First-principles data

Within rev-vdW-DF2, the surface step Ru(CH3)F4* + H* → RuF4* + CH4* on the (0001) face of ruthenium is found to have a ruthenium-carbon distance in the activated complex (bond being broken) of 2.12 Å, a C–H distance in the transition state, forming bond of 1.95 Å, a rigid-slab imaginary frequency at the first-order saddle point, given as a positive number of 221 cm-1, a q_ads(TS), net Bader charge of -1.25 e and a zero-point vibrational energy correction to the forward reaction barrier of 0.07 eV.